Calculated properties

Crystal & Case & Functional & Remark & Result \\
\hline
reaction Rh(EtCp)(cod)* + O* → Rh(cod)* + cyclo[C(CH2CH3)(O)CHCHCHCH]* on Rh(111) & cod: 1,5-cyclooctadiene & optB88-vdW//rev-vdW-DF2 & this method puts whole depositions too far uphill & reaction energy (each species adsorbed separately) -1.08 eV \\
a-HfO2 with a surface OH coverage of 6.7 per nm² & reaction O-H* + SiH4 → O-SiH3* + H2, 1.19 nm² cell & optB88-vdW//r2SCAN+rVV10 & not checked against measurements; one patch of a glass that a learned potential made & reaction energy (from the separated reactants to the adsorbed products) -0.65 eV; reaction energy (from the separated reactants to the separated products) -0.55 eV; desorption energy of the gaseous product 0.10 eV \\
SiOCH, modeled as methylated amorphous SiO2 with 2.8 Si-CH3 and 1.4 OH per nm² & reaction [C2H3O2]* + Hf(NMe2)4 → NMe2* + [C2H3O2]Hf(NMe2)3 (Hf(NMe2)4 = tetrakis(dimethylamido)hafnium) at a full inhibitor layer of acetic acid (bound by AcOH + OH* → C2H3O2* + H2O; 0.7 per nm²), 1.45 nm² cell & r2SCAN+rVV10 & not checked against measurements; one patch of a glass that a learned potential made; the by-product is still bonded; the slab may have a lower form & reaction energy (from the separated reactants to an intermediate that still holds the by-product) -0.71 eV \\
the reaction CHC* → CH* + C* on Ir(111) & - & RPBE//rev-vdW-DF2 & not checked against measurements & reaction energy (each species adsorbed separately) -0.65 eV \\
reaction Ni(acac)* → Ni* + acac* on Al/Ni-terminated NiAl(110) precovered with 12.8 Al per nm² & 0.94 nm² cell, acac: acetylacetonate & rev-vdW-DF2 & this method puts whole depositions too far uphill; an adsorbed state may be short-lived; the surface itself rearranges & reaction energy (each species adsorbed separately) -0.88 eV \\
silicon (001)-2x1 passivated with hydrogen except at the sites involved & reaction InCl3(g) → InCl2* + Cl* (dissociative adsorption) at the two atoms of one dimer (bare Si and bare Si), 2.36 nm² cell & RPBE//r2SCAN+rVV10 & not checked against measurements & reaction energy (from the separated reactants to the product) -2.21 eV \\
a-InGaZnO4 with a surface OH coverage of 6.9 per nm² & reaction O-H* + Ru(tmm)(CO)3 → O-Ru(CO)3(tmm·H)* (Ru(tmm)(CO)3 = tricarbonyl(trimethylenemethane)ruthenium) at a full inhibitor layer of butanethiol (bound by BuSH + OH* → C4H9S* + H2O; 5.2 per nm²), less one molecule per cell,, 1.16 nm² cell & r2SCAN+rVV10 & not checked against measurements; one patch of a glass that a learned potential made; the slab has a lower form & reaction energy (from the separated reactants to the adsorbed products) 1.92 eV \\
reaction Ta(N(CH3)2)(NH)* + H* → Ta(NH)* + HN(CH3)2* on N-terminated ε-TaN(10-11) & - & r2SCAN+rVV10//rev-vdW-DF2 & this method puts whole depositions too far uphill & reaction energy (each species adsorbed separately) 1.16 eV \\
the reaction SiF2CH3* → CH3* + SiF2* on Si-terminated Mo5Si3(110) & - & RPBE//rev-vdW-DF2 & not checked against measurements & reaction energy (each species adsorbed separately) 0.03 eV \\
bare Ru(0001) slab & reaction [C2H3O2]* + Ru(C6H6)(chd) → [C2H3O2]Ru(C6H6)* + chd (Ru(C6H6)(chd) = (benzene)(1,3-cyclohexadiene)ruthenium) at a full inhibitor layer of acetic acid (bound by AcOH → C2H3O2* + ½ H2; 7.6 per nm²), less one molecule per cell,, 1.57 nm² cell & rev-vdW-DF2//r2SCAN+rVV10 & not checked against measurements & reaction energy (from the separated reactants to the separated products) 2.66 eV \\
reaction NH* + O* → OH* + N* on Al/Ir-terminated IrAl(110) & - & optB88-vdW//rev-vdW-DF2 & not checked against measurements & reaction energy (each species adsorbed separately) 0.85 eV \\
non-crystalline Si3N4 with 4.3 surface NH2 and 4.3 surface NH per square nanometer & reaction N-H* + MoO2Cl2 → N-MoO2Cl* + HCl at a full inhibitor layer of CF3C2H4SH (bound by CF3C2H4SH + NH2* → C3H4SF3* + NH3; 3.4 per nm²), 1.16 nm² cell & HSE06-D3(BJ)//r2SCAN+rVV10 & not checked against measurements; its edge-sharing tetrahedra may be unusually reactive; one patch of a glass that a learned potential made; the slab has a lower form & reaction energy (from the separated reactants to the adsorbed products) 0.54 eV \\
the reaction CHCC* + O* → CCC* + OH* on Mo(111) & - & optB88-vdW//rev-vdW-DF2 & not checked against measurements & reaction energy (each species adsorbed separately) 1.16 eV \\
SiFN(CH3)2* dissociation to N(CH3)2* + SiF* on Si-terminated WSi2(112) (tetragonal phase) & - & r2SCAN+rVV10//rev-vdW-DF2 & not checked against measurements; the surface itself rearranges & reaction energy (each species adsorbed separately) 0.02 eV \\
bare W(110) slab & reaction HfCl4 → HfCl3* + Cl* at a full inhibitor layer of (dimethylamino)dimethyl(octyl)silane (bound by SiMe2(nOct)(NMe2) → SiC11H26N* + CH3*; 1.3 per nm²), 1.48 nm² cell & r2SCAN+rVV10 & not checked against measurements & reaction energy (from the separated reactants to the adsorbed products) -1.54 eV \\
the reaction Mo((CH3)3CN)* → Mo(CH3C(CH2)(CH3)N)* + H* on Si-terminated hexagonal MoSi2(10-11) & - & RPBE//rev-vdW-DF2 & this method puts whole depositions too far uphill & reaction energy (each species adsorbed separately) 0.02 eV \\